{"compound": "non-crystalline Ga-Zn oxide of metal composition Ga:Zn = 1:1", "system": "O atom (bonded to 3 Ga; 3.01 Å from the defect) at interstitial H (charge -1; as a hydroxyl; nearest metals Zn at 2.6 Å, Ga at 2.6 Å, Zn at 2.7 Å, Zn at 2.8 Å and Ga at 2.9 Å)", "method": "LAK on r2SCAN geometries", "remark": "such values missed their lab check; a learned potential made the glass; metals trap two of the electrons", "C_Q (e²qQ/h) of ¹⁷O [MHz]": 5.07}
{"compound": "amorphous In-Zn oxide (In:Zn = 1:2)", "system": "In atom (with a share of the trapped electrons; neighbours O at 2.10, 2.14 and 2.15 Å; nearest metal Zn at 2.64 Å; 2.72 Å from the defect) at interstitial H (charge -1; as a hydroxyl; nearest metals Zn at 2.2 Å, Zn at 2.4 Å, Zn at 2.5 Å, In at 2.7 Å and In at 2.7 Å)", "method": "DFT (r2SCAN)", "remark": "a learned potential made the glass; metals trap two of the electrons, and in HSE06 such forms are almost never as stable as charge +1; includes a lasting rearrangement of the glass", "change in atomic-sphere s occupancy Δns (same atom, with the defect minus without)": 0.15}
{"compound": "O-deficient site (V_O) with added F close to the a-ZrO2/a-Al2O3 interface", "system": "d_int = 1.8 Å (in a-ZrO2, from interface #1)", "method": "HISS", "remark": "one site in one model; shallow levels aren't counted", "stable charge state q for any EF in the a-ZrO2 gap [e]": 1}
{"compound": "non-crystalline In–Ga–Zn oxide with [In]:[Ga]:[Zn] = 5:1:3", "system": "O atom (neighbours Ga at 1.97 Å (which has 5 O), Zn at 2.04 Å (4 O), In at 2.09 Å (5 O), In at 2.33 Å (7 O)), undefected host, quenched structure no. 5, broadening width 1 eV, energies corrected to reproduce the experimental peak in ZnO", "method": "LAK with a full core hole on r2SCAN geometries", "remark": "such values missed their lab check; a learned potential made the glass", "X-ray absorption onset E_onset at the O K edge (0.25 Mb criterion) [eV]": 531.57, "centroid energy of the O K-edge absorption spectrum between 528 and 548 eV [eV]": 538.83, "O K-edge XAS peak position (1st of 2 peaks) [eV]": 532.9, "energy of the 2nd of 2 maxima in the oxygen K-edge X-ray absorption spectrum [eV]": 541.3}
{"compound": "bare Ni(111) substrate", "system": "ordered monolayer of the alcohol C10H5F17O (R-OH → RO* + ½ H2, R = 1H,1H,2H,2H-perfluorodecyl), packing density 2.4 molecules/nm², 1 per supercell", "method": "optB88-vdW on rev-vdW-DF2 geometries", "remark": "not checked against measurements; uncertain by about 0.2 μB", "adsorption-induced change in the spin magnetic moment of the ferromagnetic slab [μB per molecule]": 0.0}
{"compound": "AlClF2 adsorbate on D0₂₃-type ZrAl3(110), Al termination", "method": "detailed balance with unit sticking on RPBE//rev-vdW-DF2", "remark": "the same calculation in rev-vdW-DF2 missed its lab check on binding energies", "common logarithm of the desorption rate coefficient k_des in s⁻¹ at 200 °C": 0.0, "common logarithm of the desorption rate coefficient k_des in s⁻¹ at 300 °C": 3.0, "common logarithm of the desorption rate coefficient k_des in s⁻¹ at 400 °C": 5.0}
{"compound": "zinc-blende ZnS", "space_group": "F-43m", "system": "substitutional Ag on the Zn site", "method": "DD-RSH-CAM", "remark": "a charge may not be stable; less sure for a partly filled d or f shell; a lower state may be missing; this method missed its lab check", "(+/0) level relative to the valence band maximum [eV]": 0.39, "(+/0) level's depth below the conduction band minimum [eV]": 3.71, "(0/−) level relative to the valence band maximum [eV]": 0.97, "(0/−) level's depth below the conduction band minimum [eV]": 3.12, "measured": "ZnS (phase not stated): defect level above the valence band 720 meV (for Ag, acceptor), defect level above the valence band 0.8 eV (for Ag, acceptor, approximate)"}
{"compound": "Te-doped Si3Ge (P-4m2, 0.521% of Si sites substituted, 1.9×10²⁰ cm⁻³)", "system": "ordered alloy, neutral dopants (periodic supercell), site neighbored by 2 Si and 2 Ge, pristine r2SCAN lattice, site symmetry mm2, spin-orbit coupling excluded", "method": "LAK on r2SCAN geometries", "remark": "the same calculation in HSE06 missed its lab check; another form is close in energy, and other methods may prefer it", "m*_opt (undoped host, rigid bands, same electron concentration) [m_0]": 0.443, "unscreened ħω_p (undoped host, rigid bands, same electron concentration) [eV]": 0.766}
{"compound": "single free-standing layer of hexagonal BN", "system": "one impact of a neutral 25 eV Ar atom, incident along the normal, aimed at a point 0.1 Å from the middle of the widest gap between the top atoms, on a line that passes 1.35 Å from N at the top and 1.38 Å from B at the top, slab at 0 K, depths below the host's highest atom, negative above it", "method": "r2SCAN molecular dynamics", "remark": "one trajectory, not a mean", "kinetic energy carried by the projectile 1.2 fs into the trajectory [eV]": 25.02, "kinetic energy carried by the projectile 7.1 fs into the trajectory [eV]": 24.67, "kinetic energy carried by the projectile 13 fs into the trajectory [eV]": 22.22, "kinetic energy carried by the projectile 20.6 fs into the trajectory [eV]": 11.49, "kinetic energy carried by the projectile 22 fs into the trajectory [eV]": 9.16, "kinetic energy carried by the projectile 49.1 fs into the trajectory [eV]": 0.72}
{"compound": "bare β-Si3N4 (0001) surface", "system": "F atom (in F4Mo; bonded to Mo; F-Mo 1.82 Å) of reacted MoF6 (split into F3Mo (on N) and 3 × F (on Si)), adsorbed at an areal density of 0.67/nm²", "method": "HSE06 ΔSCF on r2SCAN+rVV10 geometries", "remark": "its lab check passed, but had no case like this; the surface is metastable, as it has a lower form; other products may be lower; less sure, as electrons probably drifted into a level that the hole pulls down", "F 1s BE (vs. E_vac of the adsorbate-free surface, one-point calibration to experiment) [eV]": 691.87}
{"compound": "non-crystalline In–Ga–Zn oxide with [In]:[Ga]:[Zn] = 1:1:2", "system": "Ga atom (bonded to 4 O; 2.84 Å from the defect) at an O vacancy with one H 4.3 Å away (charge -1; as H on metal; the missing O was bonded to 2 In and 2 Zn; the metals nearest to the vacant site are In at 1.7 Å, Zn at 1.9 Å, Zn at 2.0 Å, Zn at 2.6 Å and Zn at 3.3 Å)", "method": "DFT (r2SCAN)", "remark": "such values missed their lab check; a learned potential made the glass; it may ionize in a larger cell; metals trap two of the electrons, and in HSE06 such forms are almost never as stable as charge +1; includes a lasting rearrangement of the glass", "⁷¹Ga QCC (C_Q) [MHz]": -20.9, "ηQ": 0.54}
{"compound": "protonolysis reaction CrO2Cl2(g) + CH3OH(g) → CrO2(CH3O)Cl(g) + HCl(g)", "method": "ωB97M-V//ωB97X-D3(BJ)", "remark": "this method missed its lab check on transition metals' reaction enthalpies", "298 K reaction enthalpy [kJ/mol]": -8.1, "reaction free energy ΔG at 100 °C and 1 bar [kJ/mol]": -4.4, "reaction free energy ΔG at 200 °C and 1 bar [kJ/mol]": -3.0, "reaction free energy ΔG at 300 °C and 1 bar [kJ/mol]": -1.8, "reaction free energy ΔG at 400 °C and 1 bar [kJ/mol]": -0.5}